{"formula": "tetragonal MgSn3O4", "sg": "I4mm, tetragonal", "xc": "SevenNet-0+D3(BJ) (machine-learned potential)", "bulk modulus [GPa]": 34}